Simulation summary

We ran PET-OMAD-S (machine-learned potential) on Hf2ZrN2 (#166) and found that its Voigt–Reuss–Hill shear modulus is 106.2 GPa, its Young's modulus E in the Hill approximation is 269.3 GPa, its elastic constant C11 is 350.1 GPa, its elastic constant C12 is 96.86 GPa, its elastic constant C13 is 127.2 GPa and its elastic constant C33 is 339.3 GPa.
When CdZnSe2 (#115) is calculated with DFT-LDA, the Voigt–Reuss–Hill shear modulus is 22.61 GPa, the Young's modulus E in the Hill approximation is 60.77 GPa, the elastic constant C11 is 100.5 GPa, the elastic constant C12 is 36.49 GPa and the elastic constant C13 is 56.27 GPa.
We ran MACE-MPA-0 (machine-learned potential) on Cd3CSe (#47) (remark: doubtful: it relaxed to a cell whose proportions differ from the given one's by over 8%) and found that its Voigt–Reuss–Hill shear modulus is 10.21 GPa and its Young's modulus E in the Hill approximation is 28.67 GPa.
We ran PET-OMat-S (machine-learned potential) on Al2NP (R3m) and found that its Voigt–Reuss–Hill shear modulus is 60.57 GPa, its Young's modulus E in the Hill approximation is 153.6 GPa, its elastic constant C11 is 183.5 GPa, its elastic constant C12 is 52.01 GPa, its elastic constant C13 is 69.19 GPa and its elastic constant C33 is 263.8 GPa.
When Mn6ZnInC2 (#123) is calculated with MACE-MPA-0 (machine-learned potential), the Voigt–Reuss–Hill shear modulus is 83.99 GPa, the Young's modulus E in the Hill approximation is 212.0 GPa, the elastic constant C11 is 261.0 GPa, the elastic constant C12 is 93.44 GPa, the elastic constant C13 is 91.83 GPa and the elastic constant C33 is 258.8 GPa.
When Cs2HgSe (#225) is calculated with PBE+D3(BJ), the Voigt–Reuss–Hill shear modulus is 7.96 GPa, the Young's modulus E in the Hill approximation is 20.27 GPa, the elastic constant C11 is 20.93 GPa, the elastic constant C12 is 11.93 GPa and the elastic constant C44 is 11.65 GPa.
We ran PET-OMat-S (machine-learned potential) on NiSnP2O8 (#12) and found that its Voigt–Reuss–Hill shear modulus is 59.46 GPa, its Young's modulus E in the Hill approximation is 144.5 GPa, its Poisson's ratio (Voigt–Reuss–Hill average) is 0.215, its longitudinal sound velocity v_l (polycrystalline) is 6.133 km/s, its polycrystalline shear wave velocity is 3.696 km/s and its Debye temperature from elastic constants is 536.3 K.
When Ga3Al2PAs4 (#160) is calculated with MACE-MPA-0+D3(BJ) (machine-learned potential), the Voigt–Reuss–Hill shear modulus is 37.49 GPa, the Young's modulus E in the Hill approximation is 97.68 GPa, the elastic constant C11 is 141.2 GPa, the elastic constant C12 is 58.34 GPa, the elastic constant C13 is 48.62 GPa and the elastic constant C33 is 149.3 GPa.
We ran GFN1-xTB (tight binding) on TiMoS4 (#187) (remark: doubtful: it relaxed to a cell whose proportions differ from the given one's by over 8%) and found that its Voigt–Reuss–Hill shear modulus is 18.53 GPa, its Young's modulus E in the Hill approximation is 49.92 GPa, its elastic constant C11 is 138.9 GPa, its elastic constant C12 is 49.66 GPa and its elastic constant C13 is 15.27 GPa.
As measured, BN (cubic (c-BN), F-43m) has a shear modulus of 405 GPa. As measured, BN (cubic, F-43m) has a Poisson's ratio of 0.12 (polycrystal, 298 K). As measured, BN (phase not stated) has a Young's modulus of 83 GPa (ceramic, hot pressed, about 5% porosity). We ran MACE-MPA-0 (machine-learned potential) on rock-salt BN and found that its Voigt–Reuss–Hill shear modulus is 210.9 GPa, its Young's modulus E in the Hill approximation is 519.8 GPa, its elastic constant C11 is 346.5 GPa, its elastic constant C12 is 312.0 GPa, its elastic constant C44 is 622.6 GPa and its Poisson's ratio (Voigt–Reuss–Hill average) is 0.232.
When AuPdSn2 (#162) is calculated with MACE-MPA-0 (machine-learned potential), the Voigt–Reuss–Hill shear modulus is 21.31 GPa, the Young's modulus E in the Hill approximation is 58.81 GPa, the elastic constant C11 is 101.5 GPa, the elastic constant C12 is 79.35 GPa, the elastic constant C13 is 54.31 GPa and the elastic constant C33 is 158.7 GPa.
When ZrTi3Si2Ge2 (#6) is calculated with PET-OMat-S (machine-learned potential), the Voigt–Reuss–Hill shear modulus is 72.46 GPa, the Young's modulus E in the Hill approximation is 184.0 GPa, the Poisson's ratio (Voigt–Reuss–Hill average) is 0.270, the longitudinal sound velocity v_l (polycrystalline) is 6.438 km/s, the polycrystalline shear wave velocity is 3.615 km/s and the Debye temperature from elastic constants is 472.1 K.
We ran PET-MAD-S 1.6+D3(BJ) (machine-learned potential) on ZrSiC2 (P63mc) and found that its Voigt–Reuss–Hill shear modulus is 71.17 GPa, its Young's modulus E in the Hill approximation is 186.1 GPa, its elastic constant C11 is 268.4 GPa, its elastic constant C12 is 88.57 GPa, its elastic constant C13 is 115.8 GPa and its elastic constant C33 is 274.4 GPa.
We ran MACE-MPA-0 (machine-learned potential) on VAlO3 (#155) and found that its Voigt–Reuss–Hill shear modulus is 82.00 GPa, its Young's modulus E in the Hill approximation is 217.6 GPa, its elastic constant C11 is 341.0 GPa, its elastic constant C12 is 181.7 GPa, its elastic constant C13 is 139.8 GPa and its elastic constant C33 is 297.5 GPa.
When Pd3Pt3GeSi2 (P-6) is calculated with MACE-MPA-0 (machine-learned potential), the Voigt–Reuss–Hill shear modulus is 45.37 GPa, the Young's modulus E in the Hill approximation is 125.8 GPa, the elastic constant C11 is 250.8 GPa, the elastic constant C12 is 170.2 GPa, the elastic constant C13 is 156.1 GPa and the elastic constant C33 is 206.8 GPa.
When PbTi2ZrS6 (#123) is calculated with SevenNet-0 (machine-learned potential) (remark: doubtful: it relaxed to a cell whose proportions differ from the given one's by over 8%), the Voigt–Reuss–Hill shear modulus is 17.08 GPa, the Young's modulus E in the Hill approximation is 48.01 GPa, the elastic constant C11 is 142.0 GPa, the elastic constant C12 is 59.97 GPa, the elastic constant C13 is 60.11 GPa and the elastic constant C33 is 121.5 GPa.
When SrCdO2 (#166) (fixed SrCaO2 cell) is calculated with DFT-LDA (remark: doubtful), the Voigt–Reuss–Hill shear modulus is 37.47 GPa, the Young's modulus E in the Hill approximation is 101.0 GPa, the Poisson's ratio (Voigt–Reuss–Hill average) is 0.347, the longitudinal sound velocity v_l (polycrystalline) is 4.946 km/s, the polycrystalline shear wave velocity is 2.393 km/s and the Debye temperature from elastic constants is 326.7 K.
In the lab, InSb (zincblende, F-43m) shows a shear modulus of 24.2 GPa (isotropic polycrystal average) and a Young's modulus of 61.9 GPa (isotropic polycrystal average). When wurtzite InSb is calculated with r2SCAN+D3(BJ), the Voigt–Reuss–Hill shear modulus is 22.55 GPa, the Young's modulus E in the Hill approximation is 58.08 GPa, the elastic constant C11 is 79.16 GPa, the elastic constant C12 is 33.59 GPa, the elastic constant C13 is 23.18 GPa and the elastic constant C33 is 92.03 GPa.
When HfSSe (P-3m1) (at 2 GPa) is calculated with rev-vdW-DF2, the Voigt–Reuss–Hill shear modulus is 33.13 GPa, the Young's modulus E in the Hill approximation is 81.62 GPa, the elastic constant C11 is 137.6 GPa, the elastic constant C12 is 28.40 GPa, the elastic constant C13 is 19.77 GPa and the elastic constant C33 is 70.45 GPa.
When CsSrBr3 (Pm-3m) (on the lattice of CsCaBr3) is calculated with DFT (PBE), the Voigt–Reuss–Hill shear modulus is 10.91 GPa, the Young's modulus E in the Hill approximation is 29.16 GPa, the elastic constant C11 is 67.98 GPa, the elastic constant C12 is 10.45 GPa and the elastic constant C44 is 4.92 GPa.
When Y2GaAl3N6 (#156) is calculated with PET-OMAD-S+D3(BJ) (machine-learned potential), the Voigt–Reuss–Hill shear modulus is 124.7 GPa, the Young's modulus E in the Hill approximation is 312.2 GPa, the elastic constant C11 is 412.1 GPa, the elastic constant C12 is 148.0 GPa, the elastic constant C13 is 71.71 GPa and the elastic constant C33 is 483.0 GPa.
When HfZrGe2O8 (#119) is calculated with SevenNet-0 (machine-learned potential), the Voigt–Reuss–Hill shear modulus is 79.58 GPa, the Young's modulus E in the Hill approximation is 209.9 GPa, the elastic constant C11 is 337.8 GPa, the elastic constant C12 is 82.70 GPa, the elastic constant C13 is 126.9 GPa and the elastic constant C33 is 403.3 GPa.
We ran PET-OMat-S (machine-learned potential) on Cd2SnGeAs4 (#39) and found that its Voigt–Reuss–Hill shear modulus is 21.86 GPa, its Young's modulus E in the Hill approximation is 56.56 GPa, its largest normal-mode wavenumber at the simulation cell's Brillouin-zone center is 251.3 1/cm, its E − E(I-4 ordering) is 29.04 meV atom⁻¹, its Poisson's ratio (Voigt–Reuss–Hill average) is 0.293 and its longitudinal sound velocity v_l (polycrystalline) is 3.768 km/s.
When Fe4Pt (#139) is calculated with MACE-MPA-0 (machine-learned potential), the Voigt–Reuss–Hill shear modulus is 68.87 GPa, the Young's modulus E in the Hill approximation is 184.2 GPa, the Poisson's ratio (Voigt–Reuss–Hill average) is 0.337, the longitudinal sound velocity v_l (polycrystalline) is 5.081 km/s, the polycrystalline shear wave velocity is 2.519 km/s and the Debye temperature from elastic constants is 359.8 K.
When Sc5AlN6 (C2/m) is calculated with MACE-MPA-0 (machine-learned potential), the Voigt–Reuss–Hill shear modulus is 151.9 GPa and the Young's modulus E in the Hill approximation is 367.0 GPa.
When CSiO4 (#216) is calculated with DFT (PBEsol), the Voigt–Reuss–Hill shear modulus is 70.83 GPa, the Young's modulus E in the Hill approximation is 188.4 GPa, the elastic constant C11 is 240.3 GPa, the elastic constant C12 is 156.5 GPa and the elastic constant C44 is 100.7 GPa.
When Hf2Sn2S7Se (#8) is calculated with SevenNet-0 (machine-learned potential), the Voigt–Reuss–Hill shear modulus is 17.33 GPa, the Young's modulus E in the Hill approximation is 44.53 GPa, the Poisson's ratio (Voigt–Reuss–Hill average) is 0.285, the longitudinal sound velocity v_l (polycrystalline) is 3.347 km/s, the polycrystalline shear wave velocity is 1.835 km/s and the Debye temperature from elastic constants is 210.7 K.
When CSi7 (Amm2) is calculated with PET-OMat-S (machine-learned potential), the Voigt–Reuss–Hill shear modulus is 64.02 GPa, the Young's modulus E in the Hill approximation is 157.2 GPa, the Poisson's ratio (Voigt–Reuss–Hill average) is 0.227, the Vickers hardness (empirical model) is 9.667 GPa, the longitudinal sound velocity v_l (polycrystalline) is 8.584 km/s and the polycrystalline shear wave velocity is 5.099 km/s.
We ran PET-OMat-S (machine-learned potential) on ZnGeN2 (#160) and found that its Voigt–Reuss–Hill shear modulus is 78.15 GPa, its Young's modulus E in the Hill approximation is 198.1 GPa, its elastic constant C11 is 265.9 GPa, its elastic constant C12 is 95.89 GPa, its elastic constant C13 is 66.68 GPa and its elastic constant C33 is 288.0 GPa.
When SnSi3O8 (#5) is calculated with MACE-MPA-0+D3(BJ) (machine-learned potential), the Voigt–Reuss–Hill shear modulus is 23.93 GPa and the Young's modulus E in the Hill approximation is 44.90 GPa.
When InCuGa2O4 (P-6m2) is calculated with DFT (r2SCAN), the Voigt–Reuss–Hill shear modulus is 73.50 GPa, the Young's modulus E in the Hill approximation is 191.7 GPa, the elastic constant C11 is 271.2 GPa, the elastic constant C12 is 93.88 GPa, the elastic constant C13 is 78.41 GPa and the elastic constant C33 is 449.7 GPa.
We ran MACE-MPA-0 (machine-learned potential) on MgZn5O6 (#8) and found that its Voigt–Reuss–Hill shear modulus is 40.92 GPa and its Young's modulus E in the Hill approximation is 111.0 GPa.